When one impact of a neutral 25 eV Ar atom on Si(111), with one OH on each top Si atom (incident along the normal, aimed at a point 0.1 Å from the highest Si atom, on a line that passes 0.70 Å from H 2.1 Å above the top and 0.18 Å from O 1.7 Å above the top, slab at 0 K, depths below the host's highest atom, negative above it) is calculated with r²SCAN molecular dynamics (remark: one trajectory, not a mean), the r(projectile–nearest atom) at t = 82.7 fs is 2.87 angstrom, the r(projectile–nearest atom) at t = 123.3 fs is 2.53 angstrom, the r(projectile–nearest atom) at t = 164 fs is 2.68 angstrom, the r(projectile–nearest atom) at t = 205.1 fs is 2.43 angstrom and the r(projectile–nearest atom) at t = 245.4 fs is 3.11 angstrom.
When one impact of a neutral 25 eV Ne atom on NH2- and NH-terminated a-Si3N4 (rearranged structure) (perpendicular impact on a slab at 0 K, lateral offsets of 1.12 Å from N lying 4.2 Å below the uppermost host atom and 0.41 Å from Si lying 5.2 Å below it, depth negative above that atom) is calculated with r²SCAN molecular dynamics (remark: one trajectory, not a mean; a learned potential made the glass), the r(projectile–nearest atom) at t = 0.8 fs is 2.84 angstrom, the r(projectile–nearest atom) at t = 5 fs is 2.46 angstrom, the r(projectile–nearest atom) at t = 9.3 fs is 2.21 angstrom, the r(projectile–nearest atom) at t = 13.5 fs is 2.14 angstrom, the r(projectile–nearest atom) at t = 17.7 fs is 2.28 angstrom and the r(projectile–nearest atom) at t = 21.9 fs is 2.13 angstrom.